Simulation summary

- InGaZnO<sub>4</sub> (amorphous, quench rate = 270 K/ps), O atom (neighbours Ga at 1.81 Å (which has 4 O), Ga at 1.88 Å (5 O), Zn at 1.97 Å (5 O)), defect-free, quenched sample 4, 1 eV broadening, energy scale calibrated to ZnO's measured peak: r²SCAN with half a core hole (remark: not checked against measurements; a learned potential made the glass) peak cross-section of the O K-edge absorption (1st of 4 peaks) 1.49 Mb, peak cross-section of the O K-edge absorption (2nd of 4 peaks) 0.66 Mb, peak cross-section of the O K-edge absorption (3rd of 4 peaks) 0.62 Mb, peak cross-section of the O K-edge absorption (4th of 4 peaks) 0.46 Mb
- a-In<sub>2</sub>O<sub>3</sub>, O atom (of a hydroxyl; neighbours In at 2.18 Å (which has 5 O), In at 2.20 Å (6 O), In at 2.25 Å (5 O); H at 0.972 Å; 0.97 Å from the defect) at interstitial H (charge +1; as a hydroxyl; nearest metals In at 2.6 Å, In at 2.6 Å, In at 2.7 Å, In at 3.1 Å and In at 3.3 Å), 1 eV broadening, energy scale calibrated to ZnO's measured peak: LAK with a full core hole on r²SCAN geometries (remark: not checked against measurements; a learned potential made the glass) peak cross-section of the O K-edge absorption (1st of 4 peaks) 1.49 Mb, peak cross-section of the O K-edge absorption (2nd of 4 peaks) 0.92 Mb, peak cross-section of the O K-edge absorption (3rd of 4 peaks) 0.91 Mb, peak cross-section of the O K-edge absorption (4th of 4 peaks) 0.36 Mb
- a-InGaZnO (In:Ga:Zn = 4:1:1), O atom (neighbours Ga at 1.88 Å (which has 5 O), Ga at 1.94 Å (5 O), Zn at 2.13 Å (6 O), In at 2.49 Å (6 O)), defect-free, quenched sample 2, 1 eV broadening, energy scale calibrated to ZnO's measured peak: r²SCAN with a full core hole (remark: not checked against measurements; a learned potential made the glass) peak cross-section of the O K-edge absorption (1st of 3 peaks) 1.46 Mb, peak cross-section of the O K-edge absorption (2nd of 3 peaks) 0.62 Mb, peak cross-section of the O K-edge absorption (3rd of 3 peaks) 0.41 Mb
- a-InGaZnO (In:Ga:Zn = 1:3:6), O atom (neighbours Ga at 1.83 Å (which has 4 O), Zn at 1.99 Å (4 O), Zn at 2.08 Å (5 O), Ga at 2.21 Å (5 O)), defect-free, quenched sample 2, 1 eV broadening, energy scale calibrated to ZnO's measured peak: r²SCAN with half a core hole (remark: not checked against measurements; a learned potential made the glass) peak cross-section of the O K-edge absorption (1st of 3 peaks) 1.30 Mb, peak cross-section of the O K-edge absorption (2nd of 3 peaks) 0.83 Mb, peak cross-section of the O K-edge absorption (3rd of 3 peaks) 0.53 Mb
- amorphous In-Ga-Zn oxide (In:Ga:Zn = 3:1:2), O atom (neighbours Ga at 1.84 Å (which has 4 O), Zn at 1.96 Å (4 O), In at 2.16 Å (6 O)), defect-free, quenched sample 1, rearranged to a lower form, 1 eV broadening, energy scale calibrated to ZnO's measured peak: r²SCAN with half a core hole (remark: not checked against measurements; a learned potential made the glass) peak cross-section of the O K-edge absorption (1st of 3 peaks) 0.68 Mb, peak cross-section of the O K-edge absorption (2nd of 3 peaks) 1.19 Mb, peak cross-section of the O K-edge absorption (3rd of 3 peaks) 0.44 Mb
- a-InGaZnO (In:Ga:Zn = 2:1:2), O atom (neighbours Ga at 1.84 Å (which has 4 O), Ga at 1.88 Å (5 O), In at 2.38 Å (5 O)), defect-free, quenched sample 4, 1 eV broadening, energy scale calibrated to ZnO's measured peak: r²SCAN with half a core hole (remark: not checked against measurements; a learned potential made the glass) peak cross-section of the O K-edge absorption (1st of 2 peaks) 0.99 Mb, peak cross-section of the O K-edge absorption (2nd of 2 peaks) 1.31 Mb
- a-InGaZnO (In:Ga:Zn = 4:2:3), O atom (neighbours Zn at 1.87 Å (which has 4 O), In at 2.06 Å (5 O), In at 2.08 Å (6 O)), defect-free, quenched sample 2, 1 eV broadening, energy scale calibrated to ZnO's measured peak: LAK with a full core hole on r²SCAN geometries (remark: not checked against measurements; a learned potential made the glass) peak cross-section of the O K-edge absorption (1st of 3 peaks) 0.76 Mb, peak cross-section of the O K-edge absorption (2nd of 3 peaks) 0.78 Mb, peak cross-section of the O K-edge absorption (3rd of 3 peaks) 0.47 Mb
- a-InGaZnO (In:Ga:Zn = 5:1:3), O atom (neighbours Zn at 1.92 Å (which has 4 O), Ga at 1.94 Å (5 O), In at 2.19 Å (5 O), In at 2.35 Å (6 O); 3.21 Å from the defect) at an O vacancy (charge +2; the missing O was bonded to 1 Ga and 2 Zn; nearest metals Zn at 2.4 Å, Ga at 2.5 Å, Zn at 2.7 Å, Zn at 3.0 Å and Zn at 3.4 Å), 1 eV broadening, energy scale calibrated to ZnO's measured peak: LAK with a full core hole on r²SCAN geometries (remark: not checked against measurements; a learned potential made the glass; includes a lasting rearrangement of the glass) peak cross-section of the O K-edge absorption (1st of 2 peaks) 0.99 Mb, peak cross-section of the O K-edge absorption (2nd of 2 peaks) 0.72 Mb
- a-InGaO (In:Ga = 3:1), O atom (neighbours In at 2.09 Å (which has 6 O), In at 2.12 Å (6 O), In at 2.18 Å (6 O), In at 2.31 Å (5 O)), defect-free, quenched sample 1, 1 eV broadening, energy scale calibrated to ZnO's measured peak: r²SCAN with a full core hole (remark: not checked against measurements; a learned potential made the glass) peak cross-section of the O K-edge absorption (1st of 2 peaks) 1.28 Mb, peak cross-section of the O K-edge absorption (2nd of 2 peaks) 0.90 Mb
- amorphous In-Ga-Zn oxide (In:Ga:Zn = 1:2:1), O atom (neighbours Ga at 1.80 Å (which has 4 O), In at 2.14 Å (6 O), In at 2.15 Å (5 O)), defect-free, quenched sample 1, 1 eV broadening, energy scale calibrated to ZnO's measured peak: LAK with a full core hole on r²SCAN geometries (remark: not checked against measurements; a learned potential made the glass) peak cross-section of the O K-edge absorption (1st of 2 peaks) 1.01 Mb, peak cross-section of the O K-edge absorption (2nd of 2 peaks) 0.79 Mb
- a-InGaZnO (In:Ga:Zn = 10:1:1), O atom (neighbours Ga at 1.85 Å (which has 4 O), In at 2.10 Å (6 O), In at 2.18 Å (6 O)), defect-free, quenched sample 2, 1 eV broadening, energy scale calibrated to ZnO's measured peak: r²SCAN with a full core hole (remark: not checked against measurements; a learned potential made the glass) peak cross-section of the O K-edge absorption (1st of 4 peaks) 0.97 Mb, peak cross-section of the O K-edge absorption (2nd of 4 peaks) 0.95 Mb, peak cross-section of the O K-edge absorption (3rd of 4 peaks) 0.54 Mb, peak cross-section of the O K-edge absorption (4th of 4 peaks) 0.34 Mb
- a-InGaZnO (In:Ga:Zn = 2:1:1), O atom (neighbours Ga at 2.01 Å (which has 5 O), In at 2.07 Å (5 O), In at 2.08 Å (6 O), Zn at 2.18 Å (5 O)), defect-free, quenched sample 2, rearranged to a lower form, 1 eV broadening, energy scale calibrated to ZnO's measured peak: r²SCAN with half a core hole (remark: not checked against measurements; a learned potential made the glass) peak cross-section of the O K-edge absorption (1st of 3 peaks) 1.17 Mb, peak cross-section of the O K-edge absorption (2nd of 3 peaks) 0.90 Mb, peak cross-section of the O K-edge absorption (3rd of 3 peaks) 0.82 Mb
- a-InGaZnO (In:Ga:Zn = 5:1:6), O atom (neighbours Zn at 1.92 Å (which has 4 O), In at 2.15 Å (5 O), In at 2.25 Å (6 O), In at 2.33 Å (6 O)), defect-free, quenched sample 4, 1 eV broadening, energy scale calibrated to ZnO's measured peak: LAK with a full core hole on r²SCAN geometries (remark: not checked against measurements; a learned potential made the glass) peak cross-section of the O K-edge absorption (1st of 3 peaks) 1.09 Mb, peak cross-section of the O K-edge absorption (2nd of 3 peaks) 0.83 Mb, peak cross-section of the O K-edge absorption (3rd of 3 peaks) 0.36 Mb
- a-InGaZnO (In:Ga:Zn = 1:1:2), O atom (neighbours Zn at 1.94 Å (which has 3 O), Zn at 1.96 Å (4 O), Zn at 2.11 Å (4 O), Zn at 2.26 Å (4 O); 2.72 Å from the defect) at an O vacancy (charge 0; the missing O was bonded to 1 In, 1 Ga and 2 Zn; nearest metals Ga at 1.7 Å, Zn at 1.7 Å, In at 1.8 Å, Zn at 2.3 Å and In at 3.4 Å), 1 eV broadening, energy scale calibrated to ZnO's measured peak: LAK with a full core hole on r²SCAN geometries (remark: not checked against measurements; a learned potential made the glass) peak cross-section of the O K-edge absorption (1st of 2 peaks) 1.08 Mb, peak cross-section of the O K-edge absorption (2nd of 2 peaks) 0.45 Mb
- a-InGaZnO (In:Ga:Zn = 1:1:4), O atom (neighbours Ga at 1.82 Å (which has 4 O), Zn at 1.89 Å (4 O), Zn at 1.94 Å (4 O)), defect-free, quenched sample 4, 1 eV broadening, energy scale calibrated to ZnO's measured peak: LAK with a full core hole on r²SCAN geometries (remark: not checked against measurements; a learned potential made the glass) peak cross-section of the O K-edge absorption (1st of 2 peaks) 1.06 Mb, peak cross-section of the O K-edge absorption (2nd of 2 peaks) 0.73 Mb
- amorphous In-Ga-Zn oxide (In:Ga:Zn = 2:2:1), O atom (neighbours Ga at 1.84 Å (which has 4 O), In at 2.11 Å (5 O), In at 2.16 Å (5 O)), defect-free, quenched sample 4, 1 eV broadening, energy scale calibrated to ZnO's measured peak: LAK with a full core hole on r²SCAN geometries (remark: not checked against measurements; a learned potential made the glass) peak cross-section of the O K-edge absorption (1st of 2 peaks) 0.89 Mb, peak cross-section of the O K-edge absorption (2nd of 2 peaks) 0.89 Mb